{"formula": "a-Ga2O3", "case": "Ga atom (bonded to 5 O; 2.94 Å from the defect) at an O vacancy holding one H (charge +1; as H on metal; the missing O was bonded to 3 Ga; nearest metals Ga at 1.9 Å, Ga at 2.2 Å, Ga at 2.6 Å, Ga at 2.7 Å and Ga at 2.9 Å)", "xc": "DFT-r2SCAN", "remark": "such values missed their lab check; a learned potential made the glass", "NQCC C_Q for Ga-71 [MHz]": 16.9, "quadrupole asymmetry parameter η": 0.61}
{"formula": "amorphous gallium zinc oxide with an atomic Ga:Zn ratio of 5:1", "case": "Ga atom (bonded to 5 O; to 4 O without the defect; 3.58 Å from the defect) at an O vacancy (charge +2; the missing O was bonded to 2 Ga and 1 Zn; nearest metals Ga at 2.0 Å, Ga at 2.1 Å, Zn at 2.5 Å, Ga at 3.6 Å and Zn at 3.7 Å)", "xc": "DFT-r2SCAN", "remark": "such values missed their lab check; a learned potential made the glass", "NQCC C_Q for Ga-71 [MHz]": 8.6, "quadrupole asymmetry parameter η": 0.79}
{"formula": "amorphous In-Ga oxide (In:Ga = 1:2)", "case": "Ga atom (bonded to 4 O at 1.83 to 1.88 Å), defect-free, quenched sample 6", "xc": "DFT-r2SCAN", "remark": "such values missed their lab check; a learned potential made the glass", "NQCC C_Q for Ga-71 [MHz]": 26.5, "quadrupole asymmetry parameter η": 0.60}
{"formula": "amorphous indium gallium zinc oxide with an atomic ratio of In:Ga:Zn = 1:4:1", "case": "Ga atom (bonded to 4 O; 3.55 Å from the defect) at an O vacancy (charge 0; the missing O was bonded to 1 In and 2 Ga; nearest metals Ga at 1.3 Å, In at 1.9 Å, Ga at 2.0 Å, Zn at 3.3 Å and Ga at 3.4 Å)", "xc": "HSE06 on r2SCAN geometries", "remark": "such values missed their lab check; a learned potential made the glass", "NQCC C_Q for Ga-71 [MHz]": -17.9}
{"formula": "amorphous In-Ga oxide (In:Ga = 1:5)", "case": "Ga atom (bonded to 5 O; 3.41 Å from the defect) at an O vacancy (charge 0; the missing O was bonded to 3 Ga; nearest metals Ga at 1.4 Å, Ga at 1.7 Å, Ga at 2.8 Å, Ga at 3.1 Å and Ga at 3.3 Å)", "xc": "HSE06 on r2SCAN geometries", "remark": "such values missed their lab check; a learned potential made the glass; includes a lasting rearrangement of the glass", "NQCC C_Q for Ga-71 [MHz]": -13.1}
{"formula": "amorphous gallium zinc oxide with an atomic Ga:Zn ratio of 2:1", "case": "Ga atom (bonded to 4 O; to 5 O without the defect; 3.43 Å from the defect) at interstitial H (charge +1; as a hydroxyl; nearest metals Ga at 2.5 Å, Ga at 2.6 Å, Ga at 2.7 Å, Zn at 2.9 Å and Ga at 2.9 Å)", "xc": "HSE06 on r2SCAN geometries", "remark": "such values missed their lab check; a learned potential made the glass; includes a lasting rearrangement of the glass", "NQCC C_Q for Ga-71 [MHz]": 10.4}
{"formula": "amorphous gallium zinc oxide with an atomic Ga:Zn ratio of 1:1", "case": "Ga atom (bonded to 4 O; 3.64 Å from the defect) at an O vacancy holding one H (charge +1; as H on metal; the missing O was bonded to 1 Ga and 3 Zn; nearest metals Zn at 1.7 Å, Zn at 2.0 Å, Ga at 2.1 Å, Zn at 2.9 Å and Ga at 3.4 Å)", "xc": "LAK on r2SCAN geometries", "remark": "such values missed their lab check; a learned potential made the glass", "NQCC C_Q for Ga-71 [MHz]": -12.7}
{"formula": "amorphous In-Ga-Zn oxide (In:Ga:Zn = 2:3:1)", "case": "Ga atom (with a share of the trapped electrons; neighbours O at 1.87, 1.90 and 1.94 Å; nearest metal Ga at 2.44 Å; 1.76 Å from the defect) at an O vacancy (charge 0; the missing O was bonded to 1 In and 2 Ga; nearest metals Ga at 1.7 Å, Ga at 1.8 Å, In at 2.6 Å, In at 3.2 Å and Zn at 3.5 Å)", "xc": "LAK on r2SCAN geometries", "remark": "such values missed their lab check; a learned potential made the glass", "NQCC C_Q for Ga-71 [MHz]": -24.9, "quadrupole asymmetry parameter η": 0.76}